DFT results

We ran harmonic transition-state theory on RPBE//rev-vdW-DF2 on *MoCl5 → *MoCl4 + *Cl on CO*-precovered Mo(321), 7.2 CO* nm⁻² (lateral cell area: 1.11 nm²) (remark: the layer rearranges into a higher form than its reference, and a lower one may exist; any barrier to entering the layer is left out; may be too fast, as any rise to the separated fragments isn't counted) and found that its log10 of the reaction probability per collision from the gas (300 °C, if the layer doesn't block it) is 0.0.
When the step HCOOH* → HCO* + OH* on the (10-15) surface of ruthenium precovered with 1.8 (EtCp) per nm² (lateral cell area: 1.69 nm²) is calculated with harmonic transition-state theory on r2SCAN+rVV10//rev-vdW-DF2 (remark: the same calculation in rev-vdW-DF2 missed its lab check on clean surfaces' barriers; any barrier to entering the layer is left out), the log10 of the reaction probability per collision from the gas (300 °C, if the layer doesn't block it) is 0.0.
We ran harmonic transition-state theory on rev-vdW-DF2 on the reaction Rh(acac)3* → Rh(acac)2* + acac* on Rh(211) precovered with 0.6 CH3 per nm² (1.78 nm² cell, acac: acetylacetonate) (remark: this method missed its lab check on clean surfaces' barriers; any barrier to entering the layer is left out; DFT didn't follow the whole path; may be too fast, as any rise to the separated fragments isn't counted) and found that its log10 of the reaction probability per collision from the gas (300 °C, if the layer doesn't block it) is 0.0.
We ran harmonic transition-state theory on rev-vdW-DF2 on the reaction Ir(C2H4)2(acac)* → Ir(CH3C(O)CC(CH3)O)(C2H4)2* + H* on Ir(111) precovered with 5.0 C2H5 per nm² (1.61 nm² cell, acac: acetylacetonate) (remark: this method missed its lab check on clean surfaces' barriers; the barrier may be far too high, as the top wasn't joined to the reactant; any barrier to entering the layer is left out; no saddle, as the path falls straight to the products; may be too fast, as any rise to the separated fragments isn't counted) and found that its log10 of the reaction probability per collision from the gas (300 °C, if the layer doesn't block it) is -22.5.